the reaction Ir(EtCp)(chd)* → Ir(cyclo[CH2CHCHCHCHCH])(EtCp)* + H* on Ir(111) precovered with 3.7 NH per nm² (1.61 nm² cell, chd: 1,3-cyclohexadiene) was studied in harmonic transition-state theory on RPBE//rev-vdW-DF2 (remark: the layer has a lower arrangement that the search missed; the search may have missed a lower arrangement of the layer; any barrier to entering the layer is left out; may be too fast, as any rise to the separated fragments isn't counted), where its log10 of the reactive sticking probability at 300 °C, assuming no blocking by the layer equals -17.8.
An O atom (of a hydroxyl; neighbours Zn at 1.93 Å (which has 4 O), In at 2.06 Å (5 O); H at 0.972 Å; 0.97 Å from the defect) at interstitial H (charge -1; as a hydroxyl; nearest metals In at 2.5 Å, Zn at 2.7 Å, Zn at 2.7 Å, In at 3.6 Å and Ga at 3.6 Å) in reduced-density amorphous InGaZnO₄ (ρ = 4.75 g cm⁻³) was studied in r2SCAN (remark: such values missed their lab check; a learned potential made the glass; metals trap two of the electrons, and in HSE06 such forms are almost never as stable as charge +1), where its ¹⁷O QCC (C_Q) equals -6.82 MHz and its quadrupolar asymmetry equals 0.57.
Within DD-PBE0 on HSE06 geometries, Ag_Zr in baddeleyite (zirconium oxide) (charge 0, spin 1/2, about C1 symmetry, nucleus: Ag with 4 O at 1.94 to 2.01 Å, part of the defect, 3.02 Å from the atom with the most spin) (remark: transition-metal guests' couplings missed their lab check; a lower, rearranged state exists) is found to have an a_iso(¹⁰⁷Ag) of 1.96 MHz and an axial component b of the ¹⁰⁷Ag hyperfine tensor (A∥ = A_iso + 2b) of -0.45 MHz.
Within r2SCAN, wurtzite GaN with Zn on 8.33% of the cation sites and Ti on 8.33% of the cation sites ((0001) film at 0% biaxial strain, one quasi-random Ga40Zn4Ti4N48 cell, uniform polarization reversal through the layered hexagonal structure) (remark: not checked against measurements) is found to have a ΔEsw (switching barrier) of 463.1 meV per formula unit, an energy difference between the reversed and initial states at fixed dopant positions of 1.7 meV per formula unit and a ferroelectric polarization Ps along c, half of the total reversal 2P_s of 131.2 μC/cm².
Within HSE06, the Cd_Ga–Zn_Ga complex in wurtzite gallium mononitride (charge 0, spin 1, about C1 symmetry, nucleus: Zn with 4 N at 2.00 to 2.02 Å, part of the defect, 2.02 Å from the atom with the most spin) is found to have a ⁶⁷Zn quadrupolar coupling constant CQ of 19.6 MHz, a η_EFG of 0.55, a spin-up minus spin-down electron count in the atom's Voronoi cell of 0.030 electrons, a PAW-sphere s spin population of the atom of -0.009 electrons, a p contribution to the site's PAW-sphere spin magnetisation of 0.007 electrons and an atomic d spin population ρd (PAW sphere) of 0.038 electrons.
wurtzite ZnO(0001) sandwiched between short-circuited Zr(0001) electrodes (N = 8 cation planes, hexagonal close-packed Zr strained to the film, monodomain) was studied in r2SCAN+rVV10 (remark: not checked against measurements), where its lower principal epitaxial strain of the electrode on the film (tensile positive) equals -0.3 % and its maximum principal strain of the electrode matched to the film (tensile positive) equals -0.3 %.
Within r2SCAN, a freestanding 0.42 nm (110) film of cubic gold dialuminide (Fm-3m, cubic) (conduction along [1-10] at 300 K, 2 atomic planes thick) (remark: not checked against measurements) is found to have a ballistic conductance divided by width (Gb/W) of 3.36 G₀/nm, a conductance per unit cross-section in the ballistic limit of 0.613 ×10¹⁵ S/m², a ballistic conductance per unit area relative to bulk of 0.861 and a ratio of electrical conductivity to that of the bulk for a common constant relaxation time of 0.708.
Cu-doped CdTe (F-43m, 9.0×10²⁰ cm⁻³, 6.25% of Cd sites substituted) (periodically arranged neutral impurities, cell dimensions from r2SCAN+rVV10 for the undoped crystal, no spin-orbit interaction) was studied in LAK on r2SCAN geometries (remark: not checked against measurements; the mass is rough, as the band is strongly mixed), where its v_doped/v_undoped (band velocity at the Fermi surface, supercell folding corrected) equals 0.94.
MgZnO₂ (Pmc2₁) with 12.5% Ge substitution for Mg (2.6×10²¹ cm⁻³) (neutral dopants arranged periodically in an ordered alloy, fixed undoped r2SCAN cell, without spin-orbit interaction) was studied in LAK on r2SCAN geometries (remark: not checked against measurements; the host is distorted throughout the cell; the valence band edge is ill-defined), where its calculated mean position of the lowest impurity band within the gap above E_VBM equals 0.17 eV, its calculated low-energy edge of the first impurity band in the forbidden gap, referenced to the valence band edge equals 0.08 eV, its calculated upper edge of the lowest impurity band in the forbidden gap relative to the valence-band top equals 0.25 eV, its occupancy of the lowest-energy impurity band lying in the gap equals 100 %, its localization on Ge of the lowest impurity band in the gap equals 0.0 % and its share on Ge's neighbours of the lowest impurity band in the gap equals 23 %.
Within r2SCAN + one-dimensional multiphonon theory with HSE06 coupling, O on C's site next to a vacancy of C in 4H-SiC (P63mc) (on the hexagonal site of C and the quasi-cubic site of C, net spin 0 μB at charge +2 and 1 μB at charge +1) (remark: such values missed their lab check badly, and real capture can be far faster) is found to have a direct multiphonon-emission cross section for valence-band hole capture at 300 K, q = +1 of 8.4e-18 cm².
bulk ZnO (P63mc) in which arsenic occupies 6.25% of the zinc positions (impurity density 2.6×10²¹ cm⁻³) (neutral dopant array, unrelaxed cell (undoped r2SCAN lattice), site symmetry m, SOC off) was studied in LAK on r2SCAN geometries (remark: the same calculation in HSE06 missed its lab check), where its electron optical mass parallel to c for the rigid-band host at equal carrier concentration equals 0.567 mₑ and its free-carrier optical mass for light polarized perpendicular to c (rigid-band host, equal electron concentration) equals 0.586 mₑ.
Within rev-vdW-DF2, the band of the bend of SiH bonded to three Si (4 modes per cell) at the reacting site after the step SiHCl3(g) → SiHCl2* + Cl* (at two bonded surface atoms (bare Ge and bare Ge)) on Si(110) slab with H atoms on the remaining surface sites (computational cell 1.3 nm² in area) (remark: the product may have lower forms) is found to have a harmonic freq. (intensity-weighted avg.) of 601 cm⁻¹.
Within r2SCAN, Pt on Zn's site in zinc-blende ZnSe (F-43m) is found to have a platinum Bader net charge at a total defect charge of 0 of 0.08 e, a platinum Bader net charge at a total defect charge of -1 of -0.10 e and a platinum Bader net charge at a total defect charge of -2 of -0.38 e.
Mg_Al in θ-aluminium oxide (C2/m, monoclinic) (charge +1, spin 1, on the Al site with 6 O at a mean 1.93 Å, about Cs symmetry, nucleus: Mg with 6 O at 1.94 to 2.12 Å, part of the defect, 2.11 Å from the atom with the most spin) was studied in DD-PBE0 on HSE06 geometries, where its CQ(²⁵Mg) equals -10.7 MHz and its spin-up minus spin-down electron count in the atom's Voronoi cell equals -0.007 electrons.
Within r2SCAN, the Ga_Ge–V_Ge complex in germanium-I (defect charge -3, lattice constants taken from experiment) is found to have a net Bader charge of one germanium atom located 2.6 Å from the centre of the defect of 0.03 e, an average Bader charge of 2 Ge atoms 2.7 Å from the defect center of 0.04 e, an average Bader charge of 3 Ge atoms 3.0 Å from the defect center of -0.12 e, an average Bader charge of 3 Ge atoms 4.1 Å from the defect center of -0.03 e, an average Bader charge of 2 Ge atoms 4.2 Å from the defect center of -0.04 e and an average Bader charge of 3 Ge atoms 4.9 Å from the defect center of -0.02 e.
The ligand transfer F* + Si(CH3)3(NMe2) → NMe2* + SiF(CH3)3, which hands NMe2 to a top Sc atom (originally bonded to 5 F) on ScF3(100) at its fivefold site (1.62 nm² cell) was studied in rev-vdW-DF2//r2SCAN+rVV10 (remark: r2SCAN+rVV10 missed its lab check on barriers; the product has a lower form), where its overall barrier including desorption (largest rise from any state to a later one) equals 2.17 eV.